Relaxed structures from a DFT study of the reaction O-Ni(C5H5)* + H2 → O-NiH* + CpH (co-reactant's ligand exchange; following O-H* + NiCp2 → O-Ni(C5H5)* + CpH; the grafted Ni is bonded to one O of the surface) on α-cristobalite SiO2(101) with 4.9 single silanols per nm²

They can include metastable forms and reference structures, such as a clean host or a free molecule. Learned potentials proposed many of the starting structures, and made any amorphous part.

A slab (H16NiO64Si32), relaxed in r2SCAN+rVV10 with the first 40 atoms held:
113
Lattice="12.8567 0 0 -2.0524 12.6918 0 0 0 25" pbc="T T F"
H 7.08 2.814 6
H 3.353 5.987 6
H -0.375 9.16 6
H 8.755 12.333 6
H 1.73 0.184 6.474
H 10.859 3.357 6.474
H 7.132 6.53 6.474
H 3.405 9.703 6.474
O 5.86 1.102 7.332
O 2.133 4.275 7.332
O 11.262 7.448 7.332
O 7.535 10.621 7.332
Si 6.589 2.542 7.355
Si 2.862 5.715 7.355
Si -0.866 8.888 7.355
Si 8.264 12.061 7.355
Si 2.254 0.294 7.843
O 9.266 0.518 7.774
Si 11.383 3.467 7.843
O 5.539 3.691 7.774
Si 7.656 6.64 7.843
O 1.812 6.864 7.774
Si 3.929 9.813 7.843
O 10.942 10.037 7.774
O 0 2.816 7.898
O 9.129 5.989 7.898
O 5.402 9.162 7.898
O 1.675 12.335 7.898
Si 5.232 0.017 8.345
O 2.383 1.84 8.29
Si 1.505 3.19 8.345
O 11.512 5.013 8.29
Si 10.634 6.363 8.345
O 7.785 8.186 8.29
Si 6.907 9.536 8.345
O 4.058 11.358 8.29
O 7.806 2.577 8.414
O 4.078 5.75 8.414
O 0.351 8.923 8.414
O 9.48 12.096 8.414
Si 9.106 1.719 8.852
O 10.408 2.675 8.864
Si 5.376 4.893 8.857
O 6.681 5.846 8.864
Si 1.646 8.065 8.85
O 2.954 9.015 8.866
Si 10.781 11.239 8.85
O -0.774 12.195 8.863
O 5.268 0.645 9.831
O 1.539 3.836 9.82
O 10.634 7.001 9.828
O 6.943 10.154 9.832
O 1.404 7.501 10.344
O 10.6 10.668 10.349
O 8.923 1.14 10.351
O 5.176 4.341 10.364
O 0.074 2.164 11.211
O 1.786 11.638 11.233
Si 4.609 0.371 11.273
Si 0.866 3.576 11.257
O 9.204 5.347 11.279
Si 9.989 6.765 11.287
O 5.483 8.496 11.27
Si 6.285 9.903 11.278
O 3.58 1.566 11.616
O -0.151 4.778 11.6
O 8.981 7.973 11.648
O 5.258 11.118 11.583
Si 9.404 1.355 11.882
Si 5.65 4.518 11.905
Si 1.925 7.663 11.866
Si 11.089 10.887 11.877
O 3.396 7.022 12
O 10.878 0.747 12.132
O 7.125 3.904 12.113
O -0.302 10.257 12.116
O -1.635 12.454 12.246
O 9.506 2.918 12.263
O 5.752 6.071 12.342
O 2.071 9.221 12.289
O 5.763 0.375 12.411
Si 12.425 1.13 12.358
O 2.025 3.568 12.385
Si 8.664 4.292 12.391
O 11.173 6.775 12.386
Si 4.91 7.447 12.373
O 7.434 9.926 12.413
Si 1.247 10.608 12.369
Si 3.342 2.702 12.748
Si 5.055 12.226 12.746
O 8.36 0.556 12.832
O 4.611 3.697 12.838
Si -0.381 5.895 12.753
O 0.901 6.88 12.841
Si 8.787 9.111 12.794
O 10.03 10.14 12.834
O -0.207 1.825 13.819
O 1.459 11.306 13.832
O 8.815 4.935 13.874
O 5.067 8.083 13.858
H 4.89 9.024 13.974
O 4.829 11.369 14.119
H 0.701 1.796 14.152
O 2.986 1.979 14.167
H 9.713 5.087 14.196
O -0.722 5.165 14.166
H 2.347 11.22 14.201
H 3.318 1.083 14.293
H -0.428 4.254 14.274
O 8.675 8.477 14.276
H 8.083 7.729 14.396
Ni 5.44 11.909 15.63
H 6.59 0.269 15.921

A slab (H16NiO64Si32), relaxed in r2SCAN+rVV10 with the first 40 atoms held:
113
Lattice="12.8567 0 0 -2.0524 12.6918 0 0 0 25" pbc="T T F"
H 7.08 2.814 6
H 3.353 5.987 6
H -0.375 9.16 6
H 8.755 12.333 6
H 1.73 0.184 6.474
H 10.859 3.357 6.474
H 7.132 6.53 6.474
H 3.405 9.703 6.474
O 5.86 1.102 7.332
O 2.133 4.275 7.332
O 11.262 7.448 7.332
O 7.535 10.621 7.332
Si 6.589 2.542 7.355
Si 2.862 5.715 7.355
Si -0.866 8.888 7.355
Si 8.264 12.061 7.355
Si 2.254 0.294 7.843
O 9.266 0.518 7.774
Si 11.383 3.467 7.843
O 5.539 3.691 7.774
Si 7.656 6.64 7.843
O 1.812 6.864 7.774
Si 3.929 9.813 7.843
O 10.942 10.037 7.774
O 0 2.816 7.898
O 9.129 5.989 7.898
O 5.402 9.162 7.898
O 1.675 12.335 7.898
Si 5.232 0.017 8.345
O 2.383 1.84 8.29
Si 1.505 3.19 8.345
O 11.512 5.013 8.29
Si 10.634 6.363 8.345
O 7.785 8.186 8.29
Si 6.907 9.536 8.345
O 4.058 11.358 8.29
O 7.806 2.577 8.414
O 4.078 5.75 8.414
O 0.351 8.923 8.414
O 9.48 12.096 8.414
Si 1.644 8.064 8.848
Si 10.781 11.241 8.847
Si 9.108 1.72 8.852
O 10.406 2.681 8.86
Si 5.377 4.892 8.856
O 6.678 5.851 8.864
O 2.956 9.01 8.868
O -0.774 12.194 8.864
O 1.544 3.844 9.815
O 10.574 7.034 9.83
O 6.989 10.138 9.823
O 5.281 0.598 9.861
O 8.944 1.141 10.344
O 1.371 7.49 10.331
O 10.599 10.665 10.348
O 5.194 4.324 10.357
O 0.084 2.16 11.194
Si 6.226 9.992 11.219
Si 4.663 0.338 11.335
Si 0.88 3.569 11.253
O 9.191 5.372 11.289
Si 9.986 6.775 11.311
O 5.46 8.579 11.334
O 1.779 11.636 11.284
O 5.284 11.265 11.413
O -0.144 4.765 11.602
O 3.671 1.573 11.674
Si 1.928 7.639 11.841
O 8.965 7.955 11.814
Si 9.416 1.362 11.879
Si 5.673 4.541 11.892
O 3.402 6.996 11.905
Si -1.734 10.904 11.862
O 10.893 0.746 12.123
O 7.141 3.921 12.131
O -0.297 10.23 12.109
O 9.54 2.935 12.231
O -1.608 12.464 12.229
Si 12.438 1.135 12.35
O 5.788 6.112 12.261
O 2.082 9.191 12.268
O 7.42 10.078 12.349
O 2.045 3.553 12.37
Si 8.684 4.292 12.4
O 11.201 6.789 12.372
Si 4.886 7.445 12.357
Si 1.256 10.575 12.394
O 5.766 0.27 12.526
Si -0.367 5.886 12.749
O 8.358 0.604 12.82
Si 3.381 2.731 12.767
O 4.623 3.762 12.844
O 0.927 6.852 12.838
Si 8.758 9.231 12.766
O 10.042 10.175 12.833
Si 5.126 12.172 12.781
O -0.184 1.83 13.805
O 8.878 4.932 13.879
O 4.955 7.969 13.885
O 1.427 11.198 13.886
O 5.166 11.191 14.036
H 4.743 8.892 14.09
H 0.715 1.775 14.157
O 3.003 2.074 14.208
H 9.779 4.947 14.227
O -0.744 5.172 14.16
H -0.396 4.287 14.318
O 8.277 8.931 14.331
Ni 6.7 10.182 14.344
H 2.298 11.114 14.288
H 3.505 1.307 14.499
H 8.093 8.043 14.655
H 6.425 10.15 15.747

A slab (H16NiO64Si32, net moment 2 μB), relaxed in r2SCAN+rVV10 with the first 40 atoms held:
113
Lattice="12.8567 0 0 -2.0524 12.6918 0 0 0 25" pbc="T T F"
H 7.08 2.814 6
H 3.353 5.987 6
H -0.375 9.16 6
H 8.755 12.333 6
H 1.73 0.184 6.474
H 10.859 3.357 6.474
H 7.132 6.53 6.474
H 3.405 9.703 6.474
O 5.86 1.102 7.332
O 2.133 4.275 7.332
O 11.262 7.448 7.332
O 7.535 10.621 7.332
Si 6.589 2.542 7.355
Si 2.862 5.715 7.355
Si -0.866 8.888 7.355
Si 8.264 12.061 7.355
Si 2.254 0.294 7.843
O 9.266 0.518 7.774
Si 11.383 3.467 7.843
O 5.539 3.691 7.774
Si 7.656 6.64 7.843
O 1.812 6.864 7.774
Si 3.929 9.813 7.843
O 10.942 10.037 7.774
O 0 2.816 7.898
O 9.129 5.989 7.898
O 5.402 9.162 7.898
O 1.675 12.335 7.898
Si 5.232 0.017 8.345
O 2.383 1.84 8.29
Si 1.505 3.19 8.345
O 11.512 5.013 8.29
Si 10.634 6.363 8.345
O 7.785 8.186 8.29
Si 6.907 9.536 8.345
O 4.058 11.358 8.29
O 7.806 2.577 8.414
O 4.078 5.75 8.414
O 0.351 8.923 8.414
O 9.48 12.096 8.414
Si 1.647 8.064 8.848
Si 9.106 1.718 8.854
O 10.405 2.678 8.861
Si 5.378 4.892 8.852
O 6.677 5.852 8.865
O 2.955 9.012 8.866
Si 10.783 11.24 8.852
O -0.775 12.198 8.861
O 5.254 0.642 9.834
O 1.53 3.842 9.818
O 10.606 7.016 9.828
O 6.962 10.144 9.831
O 8.924 1.137 10.345
O 1.414 7.475 10.334
O 5.188 4.329 10.354
O 10.621 10.67 10.355
O 0.025 2.207 11.213
Si 0.837 3.607 11.249
Si 6.222 10.019 11.247
Si 4.597 0.414 11.29
O 9.138 5.406 11.283
Si 9.947 6.807 11.286
O 5.397 8.618 11.311
O 1.722 11.706 11.266
O 5.264 11.282 11.458
O 3.595 1.649 11.6
O -0.17 4.827 11.57
O 8.955 8.031 11.666
Si 9.368 1.376 11.886
Si 5.642 4.551 11.892
Si 1.888 7.692 11.863
Si 11.078 10.925 11.89
O 3.359 7.05 12.071
O 10.844 0.772 12.153
O 9.496 2.956 12.204
O 7.106 3.951 12.172
O 5.746 6.132 12.25
O 2.038 9.254 12.22
O -0.325 10.303 12.205
O -1.666 12.497 12.232
Si 4.883 7.484 12.328
O 5.725 0.409 12.443
Si 12.388 1.168 12.363
O 1.988 3.604 12.386
Si 8.659 4.32 12.398
O 11.129 6.807 12.392
O 7.35 10.012 12.421
Si 1.24 10.649 12.403
Si 3.325 2.764 12.742
Si -0.417 5.924 12.737
O 8.31 0.627 12.837
O 4.571 3.797 12.839
O 0.855 6.923 12.84
Si 8.715 9.192 12.771
O 9.981 10.189 12.825
Si 5.027 12.246 12.774
O -0.224 1.864 13.819
O 5.081 8.166 13.829
O 8.891 4.937 13.882
O 1.534 11.266 13.877
O -0.761 5.176 14.141
O 4.862 11.353 14.069
H 0.677 1.798 14.165
O 2.976 2.057 14.166
H 9.801 4.934 14.205
O 8.331 8.625 14.242
H 2.457 11.226 14.168
H -0.42 4.283 14.266
H 3.451 1.253 14.401
H 4.939 7.611 14.604
H 8.858 7.959 14.688
Ni 5.892 9.894 14.661
H 5.791 9.442 16.105
